Computed values

Within r2SCAN, Sm3Os4Ge13 (space group Pm-3n) is found to have a ⟨q_Bader⟩(Sm) of 1.62 e, a ⟨q_Bader⟩(Os) of -0.96 e and a ⟨q_Bader⟩(Ge) of -0.08 e.
Within r2SCAN, Mn3ZnC2 (space group No. 194) is found to have a ⟨q_Bader⟩(Mn) of 0.98 e, a ⟨q_Bader⟩(Zn) of -0.22 e and a ⟨q_Bader⟩(C) of -1.35 e.
La2Ni3Si (space group No. 194) was studied in r2SCAN, where its ⟨q_Bader⟩(La) equals 1.17 e, its ⟨q_Bader⟩(Ni) equals -0.59 e and its ⟨q_Bader⟩(Si) equals -0.56 e.
Within r2SCAN, RbSrGaF6 (space group No. 149) is found to have a ⟨q_Bader⟩(Rb) of 0.93 e, a ⟨q_Bader⟩(Sr) of 1.72 e, a ⟨q_Bader⟩(Ga) of 2.19 e and a ⟨q_Bader⟩(F) of -0.81 e.
Pb2PtPuO6 (space group No. 12) was studied in r²SCAN+U, where its ⟨q_Bader⟩(Pb) equals 1.43 e, its ⟨q_Bader⟩(Pt) equals 1.09 e, its ⟨q_Bader⟩(Pu) equals 2.52 e and its ⟨q_Bader⟩(O) equals -1.08 e.
scandium disilicide (ScSi2) (space group No. 141) was studied in r2SCAN, where its ⟨q_Bader⟩(Sc) equals 1.48 e and its ⟨q_Bader⟩(Si) equals -0.74 e.
Ti6Rh5Au (space group No. 71) was studied in r2SCAN, where its ⟨q_Bader⟩(Ti) equals 1.38 e, its ⟨q_Bader⟩(Rh) equals -1.37 e and its ⟨q_Bader⟩(Au) equals -1.45 e.
HfTiSb (space group No. 62) was studied in r2SCAN, where its ⟨q_Bader⟩(Hf) equals 1.11 e, its ⟨q_Bader⟩(Ti) equals 0.81 e and its ⟨q_Bader⟩(Sb) equals -1.92 e.
Within r2SCAN, HfZrNi (space group No. 69) is found to have a ⟨q_Bader⟩(Hf) of 0.73 e, a ⟨q_Bader⟩(Zr) of 0.78 e and a ⟨q_Bader⟩(Ni) of -1.51 e.
SrCeGe2O7 (space group No. 5) was studied in r2SCAN, where its ⟨q_Bader⟩(Sr) equals 1.67 e, its ⟨q_Bader⟩(Ce) equals 2.47 e, its ⟨q_Bader⟩(Ge) equals 2.47 e and its ⟨q_Bader⟩(O) equals -1.30 e.
Rb2KLaCl6 (space group No. 14) was studied in r²SCAN+rVV10, where its ⟨q_Bader⟩(Rb) equals 0.87 e, its ⟨q_Bader⟩(K) equals 0.86 e, its ⟨q_Bader⟩(La) equals 2.11 e and its ⟨q_Bader⟩(Cl) equals -0.79 e.
Within r2SCAN, Ti4Ag3 (space group I4/mmm) is found to have a ⟨q_Bader⟩(Ag) of -0.65 e.
Within r2SCAN, Sr2MgIn7 (space group No. 115) is found to have a ⟨q_Bader⟩(Sr) of 1.40 e, a ⟨q_Bader⟩(Mg) of 1.39 e and a ⟨q_Bader⟩(In) of -0.60 e.
Hf4AuGa3 (space group No. 25) was studied in r2SCAN, where its ⟨q_Bader⟩(Hf) equals 1.48 e, its ⟨q_Bader⟩(Au) equals -2.03 e and its ⟨q_Bader⟩(Ga) equals -1.30 e.
Within r²SCAN+rVV10, C22H30CdCl2N10O6S2 (space group No. 2) is found to have a ⟨q_Bader⟩(Cd) of 1.22 e, a ⟨q_Bader⟩(C) of 0.36 e, a ⟨q_Bader⟩(O) of -0.75 e, a ⟨q_Bader⟩(N) of -0.78 e, a ⟨q_Bader⟩(H) of 0.16 e and a ⟨q_Bader⟩(S) of -0.11 e.
Na3SnSiO4(BO3) (space group No. 11) was studied in r2SCAN, where its ⟨q_Bader⟩(Na) equals 0.89 e, its ⟨q_Bader⟩(Sn) equals 2.62 e, its ⟨q_Bader⟩(Si) equals 3.32 e, its ⟨q_Bader⟩(B) equals 2.39 e and its ⟨q_Bader⟩(O) equals -1.57 e.
Within r2SCAN, CaScGa3 (space group No. 63) is found to have a ⟨q_Bader⟩(Ca) of 1.37 e, a ⟨q_Bader⟩(Sc) of 1.50 e and a ⟨q_Bader⟩(Ga) of -0.95 e.
Within r2SCAN, IrPt4Cu3 (space group I4/mmm) is found to have a ⟨q_Bader⟩(Ir) of 0.04 e, a ⟨q_Bader⟩(Pt) of -0.32 e and a ⟨q_Bader⟩(Cu) of 0.41 e.
Within r2SCAN, Ag2Au4Al (space group Cmmm) is found to have a ⟨q_Bader⟩(Ag) of 0.12 e, a ⟨q_Bader⟩(Au) of -0.56 e and a ⟨q_Bader⟩(Al) of 2.00 e.
Within r2SCAN, Mg2ScTaO6 (space group R3) is found to have a ⟨q_Bader⟩(Mg) of 1.76 e, a ⟨q_Bader⟩(Sc) of 2.11 e, a ⟨q_Bader⟩(Ta) of 3.01 e and a ⟨q_Bader⟩(O) of -1.44 e.
Mg6RhAu2 (space group No. 164) was studied in r2SCAN, where its ⟨q_Bader⟩(Mg) equals 1.47 e, its ⟨q_Bader⟩(Rh) equals -2.02 e and its ⟨q_Bader⟩(Au) equals -3.39 e.
Within r2SCAN, Ge12Si17P3 (space group No. 1) is found to have a ⟨q_Bader⟩(Ge) of -0.14 e, a ⟨q_Bader⟩(Si) of 0.31 e and a ⟨q_Bader⟩(P) of -1.21 e.
Within r2SCAN, SrNiGe (space group No. 198) is found to have a ⟨q_Bader⟩(Sr) of 1.34 e, a ⟨q_Bader⟩(Ni) of -0.65 e and a ⟨q_Bader⟩(Ge) of -0.69 e.
Within r2SCAN, BaMgPt (space group No. 129) is found to have a ⟨q_Bader⟩(Ba) of 1.13 e, a ⟨q_Bader⟩(Mg) of 1.48 e and a ⟨q_Bader⟩(Pt) of -2.60 e.
Within r²SCAN+rVV10, ScWReO8 (space group No. 156) is found to have a ⟨q_Bader⟩(Sc) of 2.21 e, a ⟨q_Bader⟩(W) of 2.98 e, a ⟨q_Bader⟩(Re) of 2.99 e and a ⟨q_Bader⟩(O) of -1.02 e.
Within r²SCAN+rVV10, Pt3Bi5Te (space group No. 10) is found to have a ⟨q_Bader⟩(Pt) of -0.79 e, a ⟨q_Bader⟩(Bi) of 0.46 e and a ⟨q_Bader⟩(Te) of 0.07 e.
C5H11ClN4O (space group No. 4) was studied in r²SCAN+rVV10, where its ⟨q_Bader⟩(C) equals 0.28 e, its ⟨q_Bader⟩(H) equals 0.19 e, its ⟨q_Bader⟩(O) equals -1.18 e, its ⟨q_Bader⟩(N) equals -0.40 e and its ⟨q_Bader⟩(Cl) equals -0.75 e.
Within r2SCAN, Ag5SF2 (space group Cm) is found to have a ⟨q_Bader⟩(Ag) of 0.41 e, a ⟨q_Bader⟩(S) of -0.57 e and a ⟨q_Bader⟩(F) of -0.75 e.
Within r²SCAN+rVV10, Sr3La4Te8 (space group No. 12) is found to have a ⟨q_Bader⟩(Sr) of 1.44 e, a ⟨q_Bader⟩(La) of 1.65 e and a ⟨q_Bader⟩(Te) of -1.37 e.
Within r2SCAN, Sr4SnP (space group No. 123) is found to have a ⟨q_Bader⟩(Sr) of 1.28 e, a ⟨q_Bader⟩(Sn) of -2.77 e and a ⟨q_Bader⟩(P) of -2.35 e.
Within r2SCAN, TiMo3B4 (space group No. 38) is found to have a ⟨q_Bader⟩(Ti) of 1.44 e, a ⟨q_Bader⟩(Mo) of 0.66 e and a ⟨q_Bader⟩(B) of -0.85 e.
Y5SbS4 (space group No. 71) was studied in r2SCAN, where its ⟨q_Bader⟩(Y) equals 1.73 e, its ⟨q_Bader⟩(Sb) equals -1.84 e and its ⟨q_Bader⟩(S) equals -1.70 e.